Simulation summary

When ZnHg3Se2Te2 in Cmm2 is calculated with DFT-PBEsol, the atomic volume is 29.8 Å3/atom.

We ran DFT-PBEsol on Ta<sub>2</sub>Nb<sub>2</sub>CN in Imm2, #44 and found that its density of states within about 0.2 eV of the Fermi energy is 0.756 states/eV per atom, its Hill shear modulus is 85.27 GPa, its aggregate Young's modulus Y (VRH) is 227.5 GPa, its Drude plasma energy ħω_p averaged over directions is 3.466 eV, its direction-averaged ρλ is 12.15 10⁻¹⁶ Ω m² and its ν (Hill average) is 0.334.

When ZrMo<sub>2</sub>VSi<sub>4</sub> in Pmm2, #25 is calculated with optPBE-vdW (remark: doubtful: it includes the strain energy of another functional's geometry), the formation energy is -0.18 eV per atom.

We ran PBE0 on Cs2CdCl2Br2 in I4/mmm and found that its B<sub>0</sub> is 16 GPa.